DFT results

formula, symmetry, functional, remark, conduction-band effective mass [m0]
O6PdSr2Zr, Fm-3m, DFT (r2SCAN), doubtful, 0.39
ordered MgGe0.5Si0.5N2, I-4, optB88-vdW, -, 0.29
ordered Si2.5Ge0.5C2, I-4, hybrid DFT (HSE06), doubtful, 0.25
CaHfLi2Se5Sr, Cm, DFT (r2SCAN), -, 0.43